Computed values

| crystal | system | method | remark | result |
|---|---|---|---|---|
| (0001) surface of β-Si3N4 bearing 6.0 OH and 6.0 NH per square nanometer | band of the antisymmetric Hf-Cl stretch of Cl bonded to Hf (2 modes per cell) at the reacting site after the step O-H* + HfCl4 → O-HfCl3* + HCl, 1.5 nm² surface cell | DFT-PBEsol | not checked against measurements; the product may have lower forms; less sure, as it couples to atoms that were held; rough, from few k-points | infrared intensity (per cell, summed over both in-plane directions) 220 km/mol |
| (101)-oriented alpha-cristobalite SiO2 with 4.9 Q3 Si-OH surface sites per nm² | band of the bend of OH bonded to La and Si (the 2nd highest in wavenumber of 3 such; one mode per cell) at the reacting site before the step La-O-H* + Hf(NMe2)4 → La-O-Hf(NMe2)3* + HNMe2 (earlier: LaCp3 binds at O-H and loses Cp as CpH, then H2O replaces the grafted group's Cp with OH, releasing CpH (twice)), 1.6 nm² surface cell | r²SCAN+rVV10 | not checked against measurements; other bonds also changed, which the equation doesn't show | infrared intensity (per cell, field normal to the surface) 74 km/mol |
| otherwise H-terminated Si(110) | band of the Ge-H stretch of GeH3 bonded to Si (4 modes per cell) at the reacting site after the step Ge2H6(g) → GeH3* + GeH3* (at two top atoms that face each other across a trough (bare Si and bare Si)), 1.3 nm² surface cell | DFT-PBEsol | not checked against measurements; the product may have lower forms | infrared intensity (per cell, field normal to the surface) 49 km/mol |
| pristine Mo(110) | band of the rock of CH3 bonded to Si (mixed with the rock of CH3 bonded to Mo and Si; the lower in wavenumber of 2 such; one mode per cell) at the reacting site before the step Cl* + SiMe3* → SiMe3Cl (earlier: SiMe3Cl dissociates at its bond to Cl), 1.1 nm² surface cell | DFT-PBEsol | not checked against measurements | infrared intensity (per cell, field normal to the surface) 2.3 km/mol |